Computed values

| Formula | Symmetry | System | measured | Theory | Remark | Result |
|---|---|---|---|---|---|---|
| Ga₄HgP₄Te | R3m | - | - | HSE06 | - | volume 22.7 Å³ per atom |
| rhombohedral KNbO3 | R3m | -3% biaxial strain in the (11-20) plane | - | r2SCAN+D3(BJ) | - | computed smallest direct gap 3.320 eV |
| CIN | R3m | at 2 GPa | - | r2SCAN+D3(BJ)-ATM+SOC | - | volume 22.1 Å³ per atom |
| AgLuMo₂O₈ | P3̄m1 | - | - | HSE06+BSE | doubtful | binding energy of the lowest direct exciton 1.906 eV; energy of the lowest bright exciton 3.615 eV; refractive index at 589 nm with excitons 1.957 |
| Ag₃CoSr₄ | R3̄m | - | - | PBEsol | not the ground state | bulk modulus 32 GPa |
| La2Fe2SiGe3 | P-1 | - | - | r2SCAN | - | volume 19.0 Å³ per atom |
| Hf3PtSe8 | P-1 | P-1 order | - | r2SCAN0 | doubtful: it includes the strain energy of another functional's geometry | energy relative to the C2/m order 32.56 meV/atom |
| SiO₂ (silicon dioxide) | Ama2 | - | SiO2 (hexagonal quartz-like): density 2.65 g/cm³ | r2SCAN | - | density 2.182 g/cm³; mean distance to the nearest neighbour 1.611 Å; lattice constant a 8.311 Å; lattice constant b 8.812 Å; lattice constant c 4.994 Å; mean distance from the Si site to its 4 nearest neighbours 1.612 Å |